With HSE, we obtain for a substitutional chromium impurity at the gallium site (Cr_Ga) in wurtzite GaN (P63mc, No. 186) (charge 0, spin 3/2, about C1 symmetry, nucleus: Ga with 4 N at 1.95 to 1.96 Å, 3.2 Å from the atom with the most spin, mean of 2 alike) a quadrupole coupling eQVzz/h of ⁶⁹Ga of 2.80 MHz, a field-gradient asymmetry η of 0.88, a net spin on the atom (in its Voronoi cell) of 0.008 electrons, a net s spin on the atom (in its PAW sphere) of 0.004 electrons, a net p spin on the atom (in its PAW sphere) of 0.005 electrons and a net d spin on the atom (in its PAW sphere) of 0.001 electrons.

With DD-PBE0 on HSE06 geometries, we obtain for a nitrogen–nitrogen defect pair (N_O–N_O) in β-Ga2O3 (charge +1, spin 1/2, on the O site with 3 Ga at a mean 1.87 Å and the O site with 3 Ga at a mean 1.87 Å, about C2h symmetry, nucleus: Ga with 3 O at 1.82 to 1.87 Å and 1 N at 1.97 Å, 1.97 Å from the atom with the most spin, mean of 4 alike) (remark: this charge is never the stable one) a quadrupole coupling eQVzz/h of ⁶⁹Ga of 26.3 MHz and a net spin on the atom (in its Voronoi cell) of 0.009 electrons.